{"formula": "Au2Te3Se", "sg": "P-1", "xc": "r2SCAN+rVV10", "plasma frequency [eV]": 4.77, "rms band velocity at the Fermi level [×10⁵ m/s]": 7.16, "product of electrical resistivity ρ and carrier mean free path λ [×10⁻¹⁶ Ω m²]": 16.5, "plasma frequency along the direction where it is lowest [eV]": 3.94, "max. plasma freq. [eV]": 5.32, "resistivity scaling figure of merit ρλ for the best axis [×10⁻¹⁶ Ω m²]": 13.8}
{"formula": "Cu3TaS4", "sg": "Pmn21", "xc": "r²SCAN", "avg. Bader charge (Cu) [e]": 0.58, "avg. Bader charge (Ta) [e]": 2.01, "avg. Bader charge (S) [e]": -0.94}
{"formula": "Y2Au2Ga3", "sg": "C2/m", "xc": "r²SCAN", "450 nm reflectance [%]": 52, "550 nm reflectance [%]": 56, "633 nm reflectance [%]": 56, "650 nm reflectance [%]": 56}
{"formula": "Li2NiSn3O8", "sg": "R-3m", "case": "119Sn nuclear gamma resonance (NGR) spectrum", "xc": "r²SCAN", "Sn Mössbauer isomer shift with respect to CaSnO3 or SnO2 [mm/s]": 0.30, "quadrupole splitting ΔE_Q of Sn [mm/s]": -0.92, "electric field gradient (EFG) V_zz at tin nuclei [×10²¹ V/m²]": 10.8, "electric field gradient asymmetry η at the tin nucleus": 0.45}
{"formula": "Pd(SO4)2", "sg": "C2/m", "xc": "r2SCAN+rVV10 shifted to the HSE06 gap", "direct absorption edge (α = 1 μm⁻¹) [eV]": 3.14, "theoretical excess of the optical onset over the energy gap [eV]": 0.32, "direct absorption edge (α = 10 μm⁻¹) [eV]": 3.21, "direct optical absorption coefficient α at λ = 589 nm [per μm]": 0.00, "ideal solar cell efficiency for a 0.5 μm thick absorber with direct absorption only [%]": 2.8}
{"formula": "Y3MgAu3In2", "sg": "Amm2", "xc": "r²SCAN", "hyperbolic window width [eV]": 0.07, "average interband dielectric loss factor ε″ over the 800–2500 nm band": 29}
{"formula": "PdC6N2H18Cl2", "sg": "C2/m", "xc": "r2SCAN+rVV10", "average Bader volume per N atom [Å^3]": 11.3, "average Bader volume per H atom [Å^3]": 6.3, "average Bader volume per Pd atom [Å^3]": 18.1, "average Bader volume per C atom [Å^3]": 8.7, "average Bader volume per Cl atom [Å^3]": 31.0}
{"formula": "LaYO2Se", "sg": "P21/m", "xc": "r²SCAN", "ΔE_f [eV atom⁻¹]": -3.39}
{"formula": "InAlSb2", "sg": "R3m", "xc": "HSE06", "theoretical direct band gap [eV]": 1.17, "theoretical band gap with SOC [eV]": 0.92, "theoretical lowest direct bandgap including spin-orbit interaction [eV]": 0.92}
{"formula": "AcBeZrN3", "sg": "P21/m", "xc": "r²SCAN", "electron effective mass along b [mₑ]": 0.31, "electron mass 7° off the c-axis [mₑ]": 0.57, "effective mass of conduction electrons along a direction inclined 7° to the reciprocal lattice vector a* [mₑ]": 1.6}
{"formula": "Li3Tb2TmSe6", "sg": "C2/m", "xc": "HSE06", "remark": "4f levels left out", "theoretical direct band gap [eV]": 2.96}
{"formula": "Y2AlGe3", "sg": "Pnma", "xc": "r²SCAN", "electric field gradient (EFG) V_zz at aluminum nuclei [×10²¹ V/m²]": 0.94, "electric field gradient asymmetry η at the aluminum nucleus": 0.07, "magnitude of e²qQ/h at the Al site [MHz]": 3.32, "max. NQR freq. (Al) [MHz]": 0.994}
{"formula": "BiCrOsO6", "sg": "P-31c", "xc": "r2SCAN+U", "size of the spin moment per chromium atom with spin-orbit interaction included [μ_B]": 2.32, "size of the spin moment per osmium atom with spin-orbit interaction included [μ_B]": 0.81}
{"formula": "La3Cu2Al2", "sg": "Immm", "xc": "r²SCAN", "ΔE_f [eV atom⁻¹]": -0.27}
{"formula": "Cs2PbNp3S8", "sg": "R3m", "xc": "r2SCAN+rVV10", "nearest-neighbour bond length d(Np–S) [Å]": 2.62, "nearest-neighbour bond length d(Pb–S) [Å]": 2.69, "nearest-neighbour bond length d(Cs–S) [Å]": 3.31}
{"formula": "SrAg2Al", "sg": "P63/mmc", "xc": "r²SCAN", "ΔE_f [eV atom⁻¹]": -0.26}
{"formula": "CsAg2CuS2", "sg": "C2/m", "xc": "r2SCAN+rVV10 shifted to the HSE06 gap", "RI (λ = 589 nm, ⊥ ab plane)": 2.18, "refractive index n along [010] at λ = 589 nm": 2.40, "index of refraction along a at a wavelength of 589 nm": 2.44}
{"formula": "Sr6RhCu", "sg": "P-31c", "xc": "r²SCAN", "D(E_F) [per eV per atom]": 0.70}
{"formula": "Al2Ge2O7", "sg": "C2/c", "xc": "r²SCAN", "single-crystal elastic constant C11 [GPa]": 143, "single-crystal elastic constant C12 [GPa]": 74.3, "single-crystal elastic constant C13 [GPa]": 78.2, "single-crystal elastic constant C22 [GPa]": 248, "single-crystal elastic constant C23 [GPa]": 93.3, "single-crystal elastic constant C33 [GPa]": 256}
{"formula": "La3BiTe2", "sg": "P-3m1", "xc": "r2SCAN+rVV10", "ΔE_f [eV atom⁻¹]": -1.67}
{"formula": "FePt2Cu", "sg": "Pmmm", "xc": "r²SCAN", "Fe 3d orbital occupancy per atom": 6.4, "normalized first moment of the occupied Fe 3d projected density of states about E_F [eV]": -3.85, "Pt 5d orbital occupancy per atom": 9.1, "normalized first moment of the occupied Pt 5d projected density of states about E_F [eV]": -3.60, "Cu 3d orbital occupancy per atom": 9.7, "normalized first moment of the occupied Cu 3d projected density of states about E_F [eV]": -2.56}
{"formula": "α-bismuth(I) iodide", "xc": "r2SCAN+rVV10", "B/G ratio": 2.14, "longitudinal sound velocity v_L [km/s]": 1.91, "sound velocity v_T (shear mode) [km/s]": 1.02, "mean sound velocity v_m [km/s]": 1.14, "θ_D [K]": 99, "κ_ph,min [W/(m·K)]": 0.19}
{"formula": "Hf5CoRu4", "sg": "P4/mmm", "xc": "r²SCAN", "magnetic moment [μB/atom]": 0.12}
{"formula": "Ga3Al7", "sg": "C2/m", "xc": "r²SCAN", "plasma frequency [eV]": 11.00, "rms band velocity at the Fermi level [×10⁵ m/s]": 14.3, "product of electrical resistivity ρ and carrier mean free path λ [×10⁻¹⁶ Ω m²]": 6.11, "plasma frequency along the direction where it is lowest [eV]": 10.65, "max. plasma freq. [eV]": 11.22, "resistivity scaling figure of merit ρλ for the best axis [×10⁻¹⁶ Ω m²]": 5.89}
{"formula": "Ba(ClO3)2 (barium chlorate)", "sg": "Fdd2", "observed": "Ba(ClO3)2 (phase not stated): formation enthalpy -762.7 kJ/mol (298 K)", "xc": "r²SCAN", "ΔE_f [eV atom⁻¹]": -0.87}
{"formula": "HfNiCu", "sg": "Cmcm", "xc": "r²SCAN", "single-crystal elastic constant C44 [GPa]": 53.2, "single-crystal elastic constant C55 [GPa]": 101, "single-crystal elastic constant C66 [GPa]": 79.7}
{"formula": "HgNp2I6", "sg": "P-31m", "xc": "r2SCAN+rVV10", "occupied I 5p band centre relative to the VBM [eV]": -2.71}
{"formula": "LaY2HfN4", "sg": "P2/m", "xc": "r²SCAN", "wavelength at the reflectance minimum [nm]": 710, "minimum reflectance of the dip [%]": 2}
{"formula": "Mg4AuSn", "sg": "R-3m", "xc": "r²SCAN", "interband part of Im ε(ω) at a photon energy of 3 eV": 29, "interband part of Im ε(ω) at a photon energy of 5 eV": 3.5}
{"formula": "Hf8In2C3N3", "sg": "P-3m1", "xc": "r²SCAN", "avg. Bader charge (Hf) [e]": 1.79, "avg. Bader charge (In) [e]": -0.93, "avg. Bader charge (C) [e]": -2.15, "avg. Bader charge (N) [e]": -2.02}
{"formula": "Cs2LiSrCl5", "sg": "Cmc21", "xc": "r2SCAN+rVV10", "Cs 5p orbital occupancy per atom": 6.0, "occupied Cs 5p band centre relative to the VBM [eV]": -5.76, "Cl 3p orbital occupancy per atom": 5.8, "occupied Cl 3p band centre relative to the VBM [eV]": -0.96}
{"formula": "Lu(IO3)F2", "sg": "C2", "xc": "r2SCAN shifted to the HSE06 gap", "refractive index n along [010] at λ = 589 nm": 1.86, "refractive index at 47° from [001] at a wavelength of 589 nm": 1.94, "589 nm refractive index along an indicatrix axis inclined at 36° to a": 1.99}